Calculated properties

At the HSE06 level, GaB3N3P (space group P3m1) shows a calculated largest gap near E_F of 1.440 eV and a calculated energy of the lowest unoccupied state relative to the highest occupied state of 1.440 eV.
At the PBEsol level, Zn replacing Li (site 1 of 2) in Li2BeSiTe4 (space group I-4) (1 in every 8 substituted) shows a substitutional energy of 2.03 eV.
According to r2SCAN, a neutral Co-on-Re antisite defect in double perovskite Ba2CoReO6 (40 atoms per supercell) (remark: not the ground state) has a calculated energy of the lowest unoccupied state relative to the highest occupied state of 0.112 eV.
At the r2SCAN level, Ta6W5Mo(010) (space group Immm) (t_film = 20.4 Å) shows an average DOS within approximately ±0.2 eV of the Fermi level of 0.766 states/eV per atom.
At the r²SCAN+D3(BJ)-ATM level, Al replacing B in HfB2 (space group P-3m1) (1 in every 36 substituted) shows an average DOS within approximately ±0.4 eV of the Fermi level of 0.091 states/eV per atom.
According to rVV10+SOC, Ge substituting for Ta (site 2 of 2) in 6R-TaSe2 (space group R3m) (1 in 8) has an average DOS within approximately ±0.4 eV of the Fermi level of 0.502 states/eV per atom.
At the HSE06 level, a neutral Ti-on-W antisite defect (site 1 of 3) in TiTa6W5 (space group Immm) (24-site supercell, all Δμ = 0 relative to the elemental phases) (remark: doubtful: it includes the strain energy of another functional's geometry) shows a formation enthalpy of 0.45 eV.
According to r²SCAN-L, Sb replacing Ge (site 2 of 2) in BaCaRh2Ge2 (space group P4mm) (1 in every 8 substituted) (remark: doubtful: it includes the strain energy of another functional's geometry) has a substitutional energy of 0.03 eV.
According to PET-OMat-S (machine-learned potential), Sc replacing Ca in CaAl4 (space group I4/mmm) (1 in every 9 substituted) has a substitutional energy of 0.69 eV.
According to HSE06, the (11-20) surface of BaHfAu2Ga2 (space group P-6m2) (6.7 Å film) has an average DOS within approximately ±0.2 eV of the Fermi level of 0.369 states/eV per atom.
At the HSE06 level, Hf replacing Ca (site 2 of 2) in two-layer pseudowollastonite (CaSiO3) (1 in every 6 substituted) shows a calculated largest gap near E_F of 5.134 eV, a calculated energy of the lowest unoccupied state relative to the highest occupied state of 0.943 eV and a net spin magnetisation per cell of 2 μ_B.
According to PBEsol, HfPb5O8 (space group Cccm) (close pair) has a pair association energy (negative favors association) of -0.452 eV.